Computed values

Crystal, Space group, Case, Method, Remark, Result
CuAl2, I4/mcm, "O trapped at a vacancy of Al, O next to 3 Al, including the vacancy's formation, O taken from O2 gas, removed Al referred to the pure element", r²SCAN, not checked against measurements, solution energy without ZPE correction -2.96 eV; dissolution energy including zero-point vibrational energy -2.93 eV
an extra Cu atom in amorphous InGaZnO4, -, "charge +2, Fermi level at mid-gap, mean over cells' lowest sites", DD-PBE0 on r2SCAN geometries, not checked against measurements; a learned potential made the glass, dissolution energy with respect to a free Cu atom -4.69 eV
an extra Ir atom in amorphous TiN, -, "relaxed from the largest voids, mean over sites", r²SCAN, not checked against measurements; a learned potential made the glass, solution energy relative to bulk Ir 0.89 eV
VSi2, P6222, "H trapped at a vacancy of V, H next to 1 V and 2 Si, including the vacancy's formation, H taken from H2 gas, removed V referred to the pure element", r2SCAN+rVV10 on rescaled r2SCAN geometries, not checked against measurements, solution energy without ZPE correction 3.80 eV; heat of solution with the ZPE correction calculated in r2SCAN 3.85 eV
NiAl, "Pm3̄m, #221", Pd_Al, RPBE on r2SCAN geometries, not checked against measurements, "Pd impurity formation energy, referenced to bulk Pd and bulk Al 0.84 eV"
"interstitial Ga atom in amorphous hydrogenated silicon carbonitride, a-SiCN:H, containing 21 at.% H", -, "net charge +3, Fermi energy at midgap, cell average over ground-state sites", HSE06 on r2SCAN geometries, not checked against measurements; the glass is a bond-switching model; the guest binds to a flaw of the glass in some cells; the glass settled further in some cells, dissolution energy with respect to a free Ga atom -0.38 eV
OsAl, "Pm3̄m, #221", "Cᵢ, most favorable position, C surrounded by 2 Al and 4 Os atoms, supplied by CH₄ decomposition with H₂ evolution", r2SCAN+rVV10 on rescaled r2SCAN geometries, not checked against measurements, solution energy without ZPE correction 2.80 eV; heat of solution with the ZPE correction calculated in r2SCAN 2.25 eV
an extra Sr atom in organosilicate glass (SiCOH) with one methyl group to each Si, -, "charge 0, mean over cells' lowest sites", PBEsol on r2SCAN geometries, not checked against measurements; the glass is a bond-switching model, solution energy relative to bulk Sr 0.05 eV; dissolution energy with respect to a free Sr atom -1.76 eV
NiSi, "Pnma, #62", "Mn_Ni, chemical-potential range limited by precipitation of the pure elements or by vacancies forming spontaneously, without other compounds as competing phases", PBEsol on r2SCAN geometries, not checked against measurements, dissolution energy of Mn from bulk Mn (Ni-rich) 0.50 eV; dissolution energy of Mn from bulk Mn (Si-rich) -0.68 eV
"an extra Li atom in amorphous SiO2 of ordinary density, built by bond switching", -, "charge +1, Fermi level at mid-gap, mean over cells' lowest sites", PBEsol on r2SCAN geometries, not checked against measurements; the glass is a bond-switching model, solution energy relative to bulk Li -1.67 eV; dissolution energy with respect to a free Li atom -3.35 eV
porous methylated silica glass (SiCOH) containing two CH3 groups per three Si (modeled by Si₂₇C₁₈O₄₅H₅₄), -, "one Ne atom, most stable site in a single supercell, center 2.69 Å from the nearest unperturbed host atom, shortest guest–host distance d(Ne–H) = 2.75 Å", r2SCAN on r2SCAN+rVV10 geometries, not checked against measurements; the glass is a bond-switching model, incorporation energy relative to the isolated gas species (negative if bound) -0.05 eV
HfSiO₄ glass, -, "one triplet O2 molecule, min.-energy site, 1 cell, d(center–nearest atom) = 2.65 Å in pristine glass, min. contact d(O···O) = 2.74 Å", PBE0-D3(BJ) on r2SCAN+rVV10 geometries, not checked against measurements; a learned potential made the glass; the search can miss sites where the gas takes an electron or reacts, incorporation energy relative to the isolated gas species (negative if bound) -0.01 eV
"interstitial Mg atom in amorphous hydrogenated silicon nitride, a-SiN:H, containing 20 at.% H", -, "net charge +2, Fermi energy at midgap, cell average over ground-state sites", PBEsol on r2SCAN geometries, not checked against measurements; the glass is a bond-switching model; the guest binds to a flaw of the glass in some cells, solution energy relative to bulk Mg 0.13 eV; dissolution energy with respect to a free Mg atom -1.58 eV
Ni3Al, Pm-3m, "B trapped at a vacancy of Al, B next to 8 Ni, including the vacancy's formation, B taken from B2H6 with release of H2, removed Al referred to the pure element", r2SCAN+rVV10 on rescaled r2SCAN geometries, "not checked against measurements; run without spin, though r2SCAN would give the crystal moments", solution energy without ZPE correction 2.52 eV; heat of solution with the ZPE correction calculated in r2SCAN 2.13 eV
carbon-doped oxide (SiCOH) with one CH3 for every three Si (amorphous Si₃₀C₁₀O₅₅H₃₀ model), -, "one Cl2 molecule, most stable site in a single supercell, center 2.6 Å from the nearest unperturbed host atom, shortest guest–host distance d(Cl–H) = 2.91 Å", r2SCAN on r2SCAN+rVV10 geometries, not checked against measurements; the glass is a bond-switching model, incorporation energy relative to the isolated gas species (negative if bound) -0.18 eV
Ti₂N, "P4₂/mnm, #136", Ni_Ti, optB86b-vdW on r2SCAN geometries, not checked against measurements, "Ni impurity formation energy, referenced to bulk Ni and bulk Ti 2.51 eV"